First-principles data

Ga4O15Sr6Y2 (space group C2), valence-band holes by r2SCAN + spin-orbit coupling (remark: The holes are so heavy that they may hop rather than move in bands, which the calculation assumes) => S (600 K, doping 1e+18 cm⁻³) 826 μV K⁻¹, S (600 K, doping 1e+19 cm⁻³) 628 μV K⁻¹, S (600 K, doping 1e+20 cm⁻³) 430 μV K⁻¹, S (600 K, doping 1e+21 cm⁻³) 234 μV K⁻¹
2H-WTe2 (space group P63/mmc), holes by HSE06 + spin-orbit coupling => S (600 K, doping 1e+18 cm⁻³) 556 μV K⁻¹, S (600 K, doping 1e+19 cm⁻³) 359 μV K⁻¹, S (600 K, doping 1e+20 cm⁻³) 172 μV K⁻¹, S (600 K, doping 1e+21 cm⁻³) 55 μV K⁻¹
Hf2Se3S3 (space group Pm), electrons by HSE06 + spin-orbit coupling => S (600 K, doping 1e+18 cm⁻³) -676 μV K⁻¹, S (600 K, doping 1e+19 cm⁻³) -478 μV K⁻¹, S (600 K, doping 1e+20 cm⁻³) -283 μV K⁻¹, S (600 K, doping 1e+21 cm⁻³) -100 μV K⁻¹
F6K4Pb (space group R-3c), CB electrons by r2SCAN + spin-orbit coupling (remark: The electrons are so heavy that they may hop rather than move in bands, which the calculation assumes) => S (600 K, doping 1e+18 cm⁻³) -804 μV K⁻¹, S (600 K, doping 1e+19 cm⁻³) -605 μV K⁻¹, S (600 K, doping 1e+20 cm⁻³) -406 μV K⁻¹, S (600 K, doping 1e+21 cm⁻³) -202 μV K⁻¹
Ba3SnO4 (space group Pmn21), holes by r2SCAN + spin-orbit coupling => S (600 K, doping 1e+18 cm⁻³) 638 μV K⁻¹, S (600 K, doping 1e+19 cm⁻³) 440 μV K⁻¹, S (600 K, doping 1e+20 cm⁻³) 249 μV K⁻¹, S (600 K, doping 1e+21 cm⁻³) 100 μV K⁻¹
YWN3 (space group P21/m), electrons by HSE06 + spin-orbit coupling => S (600 K, doping 1e+18 cm⁻³) -531 μV K⁻¹, S (600 K, doping 1e+19 cm⁻³) -335 μV K⁻¹, S (600 K, doping 1e+20 cm⁻³) -154 μV K⁻¹, S (600 K, doping 1e+21 cm⁻³) -40 μV K⁻¹
BiLaO4 (space group P21/c), CB electrons by HSE06 + spin-orbit coupling => S (600 K, doping 1e+18 cm⁻³) -518 μV K⁻¹, S (600 K, doping 1e+19 cm⁻³) -323 μV K⁻¹, S (600 K, doping 1e+20 cm⁻³) -148 μV K⁻¹, S (600 K, doping 1e+21 cm⁻³) -52 μV K⁻¹
Mg3V2O8 (space group Cmce), holes by HSE06 + spin-orbit coupling => S (600 K, doping 1e+18 cm⁻³) 747 μV K⁻¹, S (600 K, doping 1e+19 cm⁻³) 548 μV K⁻¹, S (600 K, doping 1e+20 cm⁻³) 351 μV K⁻¹, S (600 K, doping 1e+21 cm⁻³) 164 μV K⁻¹
Cu4InSc (space group F-43m), CB electrons by r2SCAN + spin-orbit coupling (remark: The undoped crystal's own electrons and holes change the coefficient by 10 μV/K or more up to 10²⁰ per cm³ at 300 K, up to 10²⁰ at 600 K and up to 10²⁰ at 900 K, and the second set's often at heavier doping and lower temperature too. Those values, of which some even have their sign reversed, hang on the overlap, and on giving electrons and holes the same relaxation time. r2SCAN can close a real gap. HSE06 gives these bands no gap) => S (600 K, doping 1e+18 cm⁻³) 21 μV K⁻¹, S (600 K, doping 1e+19 cm⁻³) 20 μV K⁻¹, S (600 K, doping 1e+20 cm⁻³) 5 μV K⁻¹, S (600 K, doping 1e+21 cm⁻³) -50 μV K⁻¹
CNNaS (space group Pnma), valence-band holes by HSE06 + spin-orbit coupling => S (600 K, doping 1e+18 cm⁻³) 719 μV K⁻¹, S (600 K, doping 1e+19 cm⁻³) 520 μV K⁻¹, S (600 K, doping 1e+20 cm⁻³) 322 μV K⁻¹, S (600 K, doping 1e+21 cm⁻³) 132 μV K⁻¹
Cu2HgSSiTe3 (space group Cm), CB electrons by HSE06 + spin-orbit coupling => S (600 K, doping 1e+18 cm⁻³) -398 μV K⁻¹, S (600 K, doping 1e+19 cm⁻³) -216 μV K⁻¹, S (600 K, doping 1e+20 cm⁻³) -89 μV K⁻¹
AgSTl (space group Pnma), valence-band holes by HSE06 + spin-orbit coupling => S (600 K, doping 1e+18 cm⁻³) 584 μV K⁻¹, S (600 K, doping 1e+19 cm⁻³) 387 μV K⁻¹, S (600 K, doping 1e+20 cm⁻³) 201 μV K⁻¹, S (600 K, doping 1e+21 cm⁻³) 85 μV K⁻¹